PBEsol ΔSCF on r2SCAN+rVV10 geometries run on amorphous Al₂O₃ surface with F at an areal density of 7.2 atoms/nm², surface Al atom (bonded to F and 3 O; 1.6 Å below the adsorbate-free surface's top heavy atom) beside intact adsorbed AlMe3, coverage = 0.90/nm2 (remark: its lab check passed, but had no case like this; one small patch, and a learned potential made the glass; the surface is metastable, as it has a lower form; partly dissociated, with a bond stretched by over 18%; at best metastable, as a reacted form is lower; a bond of the surface opens) finished: binding energy offset of the aluminum 2p3/2 photoemission peak from the substrate's own peak = -0.06 eV